According to r2SCAN with a full core hole, an O atom (neighbours Ga at 1.88 Å (which has 4 O), In at 2.07 Å (4 O), Zn at 2.09 Å (4 O), Ga at 2.11 Å (5 O); 2.47 Å from the defect) at an O vacancy (charge +2; the missing O was bonded to 2 In, 1 Ga and 1 Zn; nearest metals Ga at 2.1 Å, In at 2.3 Å, Zn at 2.6 Å, In at 3.1 Å and Zn at 3.3 Å) in a-InGaZnO (In:Ga:Zn = 1:2:1) (spectral broadening 1 eV, measured ZnO peak used as the energy calibration standard) (remark: not checked against measurements; a learned potential made the glass) has an O K-edge absorption cross section at the 1st of 3 peaks of 1.21 Mb, an O K-edge XAS peak cross-section (peak 2 of 3) of 0.54 Mb and an O K-edge absorption cross section at the 3rd of 3 peaks of 0.37 Mb. According to HISS, substitutional Mg on the In site adjacent to an In vacancy in bixbyite indium(III) oxide in #206 (on In bonded to 6 O at 2.18 Å on average and In bonded to 6 O at 2.19 Å on average, magnetization 3 μB per cell at charge +1 and 2 μB per cell at charge 0) (remark: the same atoms are lower as another defect; the host also self-traps holes; such barriers missed their lab check, and real ones can be far lower) has a Marcus hole-capture barrier, q = 0 of 0.00 eV. At the harmonic transition-state theory on r2SCAN+rVV10//rev-vdW-DF2 level, the reaction MoO2F2* → MoOF2* + O* on Mo(110) precovered with 14.3 Al per nm² (1.12 nm² cell) (remark: the same calculation in rev-vdW-DF2 missed its lab check on clean surfaces' barriers; an adsorbed state may be short-lived; it may split as it lands; may be too fast, as any rise to the separated fragments isn't counted) shows a 200 °C forward rate constant, log10(k/s⁻¹) of 5.4, a 300 °C forward rate constant, log10(k/s⁻¹) of 6.7 and a 400 °C forward rate constant, log10(k/s⁻¹) of 7.6. According to PBEsol ΔSCF on r2SCAN+rVV10 geometries, a surface Rh atom (bonded to 9 Rh, and to Cl of the adsorbate; 0.2 Å above the adsorbate-free surface's top heavy atom; one of 3 alike) beside intact adsorbed InCl3 on adsorbate-free Rh (111) facet (adsorbed at a surface density of 1.01 × 10¹⁴ per cm²) (remark: its lab check passed, but had no case like this; at best metastable, as a reacted form is lower) has a Rh 3d5/2 core-level binding energy relative to E_F (calibrated against one experimental peak) of 306.98 eV and a Rh 3d5/2 binding energy shift relative to the substrate peak of -0.24 eV.